DFT results

When cadmium diarsenide [I4<sub>1</sub>22] (uniaxially strained by -0.75% along [110]) is calculated with DFT-LDA, the average volume per atom is 24.0 Å³/atom.

Experiment gives unstrained AlP (zincblende, F-43m) a smallest direct gap of 3.63 eV (4 K, optical). When wurtzite AlP [P63mc] (-1% biaxial strain in the (0001) plane) is calculated with DFT (PBEsol), the theoretical E<sub>g</sub>^dir is 2.485 eV.

We ran r2SCAN meta-GGA on LiAuH<sub>2</sub> [R-3m] (remark: without LO-TO splitting) and found that its top zone-centre optical mode is 2055 1/cm.

We ran optPBE-vdW on Pb<sub>3</sub>SnS<sub>2</sub>Se<sub>2</sub> [Cmmm] (at a pressure of 6 GPa) and found that its min. optical phonon freq. at Γ (imag. as negative) is 29.63 1/cm.

We ran r2SCAN meta-GGA on Zr<sub>2</sub>Mo<sub>3</sub>Ir [R-3m] (applied [11-20]–[1-100] shear of +4.5%) (remark: without LO-TO splitting) and found that its top zone-centre optical mode is 298 1/cm.

When ordered PbS<sub>0.6</sub>Se<sub>0.4</sub> [R-3m] (uniaxially strained by -3% along [0001]) is calculated with HSE06 hybrid DFT, the average volume per atom is 27.4 Å³/atom.

We ran optB88-vdW on Co<sub>2</sub>CuAl<sub>5</sub> [Pm] and found that its DOS within ~0.2 eV of E<sub>F</sub> is 0.367 states/eV per atom.

We ran DFT-LDA on LuScTe<sub>2</sub>BrCl [Pmm2] (under biaxial strain of -1.5% in the (001) plane) and found that its average volume per atom is 28.3 Å³/atom.

We ran PET-OMat-S (machine-learned potential) on KHf<sub>2</sub>N<sub>3</sub> [P-3m1] and found that its compression modulus is 131 GPa.

We ran WC on ordered In<sub>0.25</sub>Ga<sub>0.25</sub>Al<sub>0.5</sub>Sb [P-4m2] (remark: doubtful: it includes the strain energy of another functional's geometry) and found that its formation energy from the elements is -0.11 eV/atom.

We ran HSE06 hybrid DFT on diindium sulfide [Cmcm] (remark: without LO-TO splitting) and found that its top zone-centre optical mode is 153 1/cm.

We ran PET-OMAD-S (machine-learned potential) on Sn<sub>3</sub>Si<sub>5</sub>GeC<sub>3</sub> [Cm] (under biaxial strain of +1.5% in the (001) plane) and found that its average volume per atom is 18.5 Å³/atom.

We ran PET-OMAD-S (machine-learned potential) on CuZnIn<sub>2</sub> [P6<sub>3</sub>/mmc] and found that its average volume per atom is 19.4 Å³/atom.

When Sc<sub>2</sub>HfRu<sub>2</sub> [P-3m1] is calculated with DFT (PBEsol), the compression modulus is 125 GPa.

We ran HSE06 hybrid DFT on Cs<sub>2</sub>Cd<sub>2</sub>SSe<sub>2</sub> [C2/m] (under biaxial strain of +2% in the (100) plane, other dimensions fixed) (remark: without LO-TO splitting) and found that its top zone-centre optical mode is 318 1/cm.

When TaNb2N3 [P63/mmc] is calculated with DFT (PBEsol), the formation energy from the elements is -1.30 eV/atom.

We ran HSE06 hybrid DFT on Zn<sub>6</sub>Se<sub>5</sub>O [P31m] and found that its hole effective mass (harmonic mean over directions) is 0.351 mₑ.

We ran LC-ωPBE on Sc2O2Se [P-3m1] (-1% uniaxial strain along [0001]) and found that its theoretical E<sub>g</sub> is 7.16 eV.

We ran optB86b-vdW on Ga4AlN5 [R3m] and found that its hole effective mass (harmonic mean over directions) is 0.465 mₑ.

When Na<sub>2</sub>LiTaS<sub>4</sub> [P-42m] is calculated with PET-OMat-S+D3(BJ) (machine-learned potential) (remark: without LO-TO splitting), the top zone-centre optical mode is 468 1/cm.

We ran HSE06 hybrid DFT on ScSbF<sub>6</sub> [C2/m] (using the InSbF<sub>6</sub> cell parameters) and found that its theoretical E<sub>g</sub>^dir is 5.664 eV.

We ran HSE06 hybrid DFT on anti-ThCr2Si2-type Gd<sub>2</sub>BiO<sub>2</sub> (under biaxial strain of -1% in the (001) plane) and found that its net magnetization is 2.80 Bohr magnetons per atom.

We ran r²SCAN+rVV10 on Hf<sub>3</sub>Pt<sub>2</sub>SSe<sub>9</sub> [P3m1] (uniaxially strained by +1% along [1-100]) and found that its E(ε) − E(0) is 0.928 meV/atom and its uniaxial stress (tension positive) is 1.274 GPa.

When FeCu<sub>4</sub>S<sub>4</sub> [I-42m] (at a pressure of 4.5 GPa) is calculated with PET-OMat-S (machine-learned potential) (remark: without LO-TO splitting), the top zone-centre optical mode is 361 1/cm.

We ran DFT (PBEsol) on lithium metaborate [I-42d] and found that its highest Gamma-point phonon wavenumber of the calculated cell is 958.6 1/cm.

When anhydrous beryllium sulfate [I-4] is calculated with DFT (PBEsol), the min. optical phonon freq. at Γ (imag. as negative) is 170.7 1/cm, the average lattice thermal conductivity at 300 K is 14.54 W/m·K, the lattice thermal conductivity perpendicular to the c axis at 300 K is 15.45 W/m·K, the phonon thermal conductivity along the c-axis at 300 K is 12.72 W/m·K and the lattice thermal conductivity (κ<sub>xx</sub> + κ<sub>yy</sub> + κ<sub>zz</sub>)/3 at 300 K with one isotope per element is 14.57 W/m·K.

We ran AM05 on TiOsCoGa [F-43m] and found that its theoretical E<sub>g</sub> is 0.00 eV.

When Zr<sub>2</sub>InC MAX phase is calculated with MS2 (remark: doubtful: it includes the strain energy of another functional's geometry), the formation energy from the elements is -0.81 eV/atom.

We ran LDA+U on ScMn<sub>2</sub>Si<sub>2</sub> [I4/mmm] and found that its DOS within ~0.2 eV of E<sub>F</sub> is 0.633 states/eV per atom, its spin polarisation in the vicinity of the Fermi level is 27.12 % and its maximum site-projected spin moment is 1.578 μB.

When IBr<sub>3</sub>Cl<sub>4</sub> [Pm] is calculated with r²SCAN+D3(BJ), the formation energy from the elements is -0.27 eV/atom.

When RbHgInF<sub>6</sub> [P312] is calculated with N12 (remark: doubtful), the hole effective mass (harmonic mean over directions) is 8.198 mₑ.

We ran PBEsol+DMFT on ZrNbMoN<sub>3</sub> [P6<sub>3</sub>22] and found that its largest persistent d-electron local moment in the paramagnet is 0.106 μB, its largest instantaneous d-electron local moment is 1.651 μB and its quasiparticle mass renormalisation is 1.099.